| Compound | Theory | Remark | Result |
|---|---|---|---|
| NaF(100)/triclinic HfZrO4(001) [baddeleyite (001)] junction | r²SCAN+rVV10 with HSE06 band edges | - | valence offset (film less substrate) -2.42 eV; conduction offset (film less substrate) 1.04 eV |
| Ag/Si(110) interface | r2SCAN | - | interface energy 0.919 J/m² |
| SnTe(110)/MoO3(100) junction | r²SCAN+rVV10 with HSE06 band edges | - | valence offset (film less substrate) 3.31 eV; conduction offset (film less substrate) 0.366 eV |
| Na3P(0001)/SnSe(010) (Cmcm) junction, coincidence cell 2 | r²SCAN+rVV10 with HSE06 band edges | - | valence offset (film less substrate) -0.231 eV; conduction offset (film less substrate) 0.438 eV |
| hexagonal MoS2(0001)/hexagonal GaN(0001)A junction | r²SCAN+rVV10 with HSE06 band edges | - | valence offset (film less substrate) 1.90 eV; conduction offset (film less substrate) 0.144 eV |
| NbAs(101) on top of GaSb(110) | r²SCAN+rVV10 | this method failed a lab check: work of separation | work of separation 1.63 J/m² |
| LuPd(111) on top of MgPSe3(0001) | r²SCAN+rVV10 | this method failed a lab check: work of separation | work of separation 2.29 J/m² |
| TiN(100) deposited on CdF2(110), coincidence cell 2 | r²SCAN+rVV10 with HSE06 band edges | this method failed a lab check: a barrier's change between two metals on one substrate | electron barrier 0.0308 eV; hole barrier 5.19 eV |